Q: What does r²SCAN give for SrNiN (Pnma)?
A: The spontaneous magnetization is 0.074 T and the spin polarisation at the Fermi level is 15 %.

Task: estimate the r2SCAN+U+rVV10 result for KFe2PdBr8 (Cm).
Answer: spontaneous magnetization 0.23 T

Task: estimate the r²SCAN result for Ti2MnFe (Fm-3m).
Answer: spontaneous magnetization 0.40 T and spin polarisation at the Fermi level -46 %

Q: What does r2SCAN+U give for SrCeScO4 (Cmc21)?
A: The spontaneous magnetization is 0.11 T.

Task: estimate the r2SCAN+U result for LiVO(PO4)·2H2O (Cmce).
Answer: spontaneous magnetization 0.091 T

Task: estimate the r²SCAN result for Rb2LaF6 (P-62m).
Answer: spontaneous magnetization 0.072 T and spin polarisation at the Fermi level -100 %

Task: estimate the r²SCAN result for Sc4Co3Sb4 (Pm).
Answer: spontaneous magnetization 0.15 T and spin polarisation at the Fermi level -57 %

Task: estimate the r²SCAN result for LaCu3Ru4O12 (Im-3).
Answer: spontaneous magnetization 0.22 T and spin polarisation at the Fermi level -100 %

Q: What does r²SCAN give for Hf4Fe5Al (P4/mmm)?
A: The spontaneous magnetization is 0.19 T and the spin polarisation at the Fermi level is -22 %.

Q: What does r2SCAN+U give for Ac2CoPuO8 (P-1)?
A: The spontaneous magnetization is 0.19 T.

Q: What does r²SCAN give for CsBaNpO4 (I4mm)?
A: The spontaneous magnetization is 0.17 T.

Task: estimate the r2SCAN+U result for Mg2CrWO6 (P2_1/c).
Answer: spontaneous magnetization 0.46 T

Q: What does r2SCAN+rVV10 give for NaCu2ZrCl8 (P-1)?
A: The spontaneous magnetization is 0.041 T.

Task: estimate the r²SCAN result for CeU2S5 (Pna2_1).
Answer: spontaneous magnetization 0.38 T

Task: estimate the r²SCAN result for Fe2RhPt8 (C2/m).
Answer: spontaneous magnetization 0.73 T and spin polarisation at the Fermi level -18 %

Q: What does r²SCAN give for NiFe2Se4 (Cm)?
A: The spontaneous magnetization is 0.16 T and the spin polarisation at the Fermi level is 10 %.

Q: What does r²SCAN give for beta-Mn-type Mo3Co2N?
A: The spontaneous magnetization is 0.47 T and the spin polarisation at the Fermi level is -53 %.

Q: What does r²SCAN give for Ni5Rh4Cu (C2/m)?
A: The spontaneous magnetization is 0.74 T and the spin polarisation at the Fermi level is -61 %.

Task: estimate the r2SCAN+U result for SrFePuO6 (P-31c).
Answer: spontaneous magnetization 0.53 T

Task: estimate the r2SCAN+rVV10 result for RbAuUSe3 (Cmcm).
Answer: spontaneous magnetization 0.14 T

Task: estimate the r²SCAN result for NiFeN (P4/mmm).
Answer: spontaneous magnetization 1.15 T and spin polarisation at the Fermi level -24 %

Task: estimate the r2SCAN+rVV10 result for V2SeS3 (C2/m).
Answer: spontaneous magnetization 0.21 T and spin polarisation at the Fermi level 64 %

Q: What does r2SCAN+rVV10 give for La6CrGe2Se14 (P1)?
A: The spontaneous magnetization is 0.077 T.

Q: What does r²SCAN give for Fe2NiPt9 (P4/mmm)?
A: The spontaneous magnetization is 0.72 T and the spin polarisation at the Fermi level is -12 %.